DFT (r2SCAN) run on orthorhombic La3BiTe2 [Cmmm] finished: calculated density = 6.94 g cm⁻³, decomposition energy (negative if stable) = -1 meV/atom, cohesive energy = 4.78 eV/atom, density of states at the Fermi level = 0.53 per eV per atom
r2SCAN+U run on CaNiSi2O6 [C2/c] (remark: without LO-TO splitting) finished: highest phonon wavenumber at q = 0 (without LO–TO splitting) = 1047 1/cm
r2SCAN+rVV10 run on orthorhombic K3AuSn4 [Pmmn] finished: r2SCAN Boltzmann-transport lattice thermal conductivity κ_l along the best-conducting direction at 300 K = 1.22 W m-1 K-1
DFT (r2SCAN) run on triclinic SrWN3 [P1] finished: calculated density = 7.25 g cm⁻³, decomposition energy (negative if stable) = 51 meV/atom, cohesive energy = 5.65 eV/atom
DFT (r2SCAN) run on orthorhombic PrRh5P2 [Immm] finished: cell volume per atom = 16 Å³/atom
hybrid DFT (HSE06) run on tetragonal Ga2SiS [I-42d] finished: cell volume per atom = 22 Å³/atom
Boltzmann equation in r2SCAN run on monoclinic RuIr2Te6 [C2/m] finished: fractional contribution of intermode tunnelling to κ_ph at T = 300 K from the phonon Boltzmann equation in r2SCAN = 0.60 %, mean fractional phonon linewidth ⟨Γ/ω⟩ at T = 300 K from r²SCAN = 0.3 %
hybrid DFT (HSE06) run on rhombohedral Y2SiTe [R-3m], temperature: 300 finished: HSE06-BTE ratio of four-phonon to total scattering for heat-conducting modes at T = 300 K = 13.4 %, mean free path above which phonons carry half of the heat at 300 K (Boltzmann transport, HSE06) = 38.6 nm